Simulation summary

- polar Pca2₁ Hf₀.₅Zr₀.₅O₂ containing Mg on 6.25% of cation sites together with compensating O-site vacancies on 3.12% of O sites, biaxially strained (-2%) (111) film, one Hf₁₅Zr₁₅Mg₂O₆₂ special quasi-random supercell, monodomain state, direction 1 the long axis and direction 3 the polar axis, with P measured from fluorite: r²SCAN+rVV10 clamped-ion contribution to the piezoelectric constant e33 0.54 C m⁻², e33^int -1.79 C m⁻², unrelaxed-ion elastic constant C33 464 GPa
- polar orthorhombic (Pca21) HfO2 with Mg on 3.12% of the cation sites and Nb on 6.25% of the cation sites, stress-free, one quasi-random Hf29Nb2MgO64 cell, single domain, axis 1 the long one and 3 along the polarization as counted from fluorite: r²SCAN+rVV10 clamped-ion contribution to the piezoelectric constant e33 0.62 C m⁻², e33^int -2.03 C m⁻², unrelaxed-ion elastic constant C33 453 GPa
- polar orthorhombic (Pca21) HfO2 with Sr on 3.12% of the cation sites and Ta on 6.25% of the cation sites, stress-free, one quasi-random Hf29Ta2SrO64 cell, single domain, axis 1 the long one and 3 along the polarization as counted from fluorite: r²SCAN+rVV10 clamped-ion contribution to the piezoelectric constant e33 0.62 C m⁻², e33^int -2.03 C m⁻², unrelaxed-ion elastic constant C33 450 GPa
- polar o-ZrO₂ with 6.25% of the cations replaced by Sn, biaxially strained (0%) (111) film, one Zr₃₀Sn₂O₆₄ special quasi-random supercell, monodomain state, direction 1 the long axis and direction 3 the polar axis, with P measured from fluorite: r²SCAN+rVV10 clamped-ion contribution to the piezoelectric constant e33 0.64 C m⁻², e33^int -2.72 C m⁻², unrelaxed-ion elastic constant C33 424 GPa
- polar orthorhombic (Pca21) Hf0.5Zr0.5O2 with Ho on 18.8% of the cation sites and compensating vacancies on 4.69% of the O sites, stress-free, one quasi-random Hf13Zr13Ho6O61 cell, single domain, axis 1 the long one and 3 along the polarization as counted from fluorite: r²SCAN+rVV10 (remark: the polar phase is strongly distorted; a more distorted form of the stress-free polar phase is lower; functionals disagree widely) clamped-ion contribution to the piezoelectric constant e33 0.41 C m⁻², e33^int -0.55 C m⁻²
- Pca2₁ HfO₂ with Mg on 6.25% and W on 6.25% of the cation sites, fully relaxed (zero stress), one Hf₂₈Mg₂W₂O₆₄ SQS realization, single ferroelectric domain, Voigt axes 1 ∥ long lattice vector and 3 ∥ P counted from fluorite: r²SCAN+rVV10 clamped-ion contribution to the piezoelectric constant e33 0.60 C m⁻², e33^int -2.07 C m⁻², unrelaxed-ion elastic constant C33 455 GPa
- Pca2₁ HfO₂ with Sr on 3.12% and Mo on 3.12% of the cation sites, fully relaxed (zero stress), one Hf₃₀SrMoO₆₄ SQS realization, single ferroelectric domain, Voigt axes 1 ∥ long lattice vector and 3 ∥ P counted from fluorite: r²SCAN+rVV10 clamped-ion contribution to the piezoelectric constant e33 0.62 C m⁻², e33^int -2.16 C m⁻², unrelaxed-ion elastic constant C33 446 GPa
- Al-doped ferroelectric orthorhombic ZrO₂ (Pca2_1) with 12.5% of the cations substituted, the dopants clustered on neighboring sites and charge-compensating vacancies on 3.12% of the O sites, no applied stress, Zr₂₈Al₄O₆₂ model cell, single-domain crystal, axis convention: 1 the longest axis, 3 parallel to P on the fluorite-referenced branch: r²SCAN+rVV10 clamped-ion contribution to the piezoelectric constant e33 0.53 C m⁻², e33^int -3.20 C m⁻², unrelaxed-ion elastic constant C33 432 GPa
- wurtzite Zn0.67Mg0.33O with La on 4.17% of the cation sites and compensating vacancies on 2.08% of the cation sites, stress-free, one quasi-random Zn29Mg16La2O48 cell, single domain: r²SCAN+rVV10 clamped-ion contribution to the piezoelectric constant e33 -0.44 C m⁻², e33^int 2.08 C m⁻², unrelaxed-ion elastic constant C33 274 GPa